Task: estimate the r2SCAN result for PdTe5 (P2/m).
Answer: bulk modulus 34 GPa

Task: estimate the r2SCAN result for Rh4GaSi3 (Pm).
Answer: bulk modulus 201 GPa

Q: What does r2SCAN give for Al6PdMg (P4/mmm)?
A: The bulk modulus is 81 GPa.

Q: What does r²SCAN+rVV10 give for SnHgAg2SeS3 (P1)?
A: The bulk modulus is 33 GPa.